Computed values

Task: estimate the LDA result for L12 Ni3Pt in Pm-3m.
Answer: net spin moment 0.46 μB/atom
As measured, it has a saturation moment per atom of 0.415 μB (Cu3Au type, 0 K, ordered state).

Q: What does HSEsol give for Ti2Mo5Co in Pmmm (+3% uniaxial strain along [100], other dimensions held)?
A: The net spin moment is 0.16 μB/atom.

Task: estimate the HSE06+D3(BJ) result for C6H13ClN2 in Cmc21 (at 1 GPa) (remark: doubtful).
Answer: direction-averaged hole mass mh (harmonic mean) 6.033 m_0

Task: estimate the PBEsol+DMFT result for FeBe5 in F-43m, cubic (+1.5% [001] uniaxial strain).
Answer: largest paramagnetic-state d-shell local moment at long times 0.835 μB, largest instantaneous d-electron local moment 1.768 μB and quasiparticle mass enhancement factor m*/mb 1.840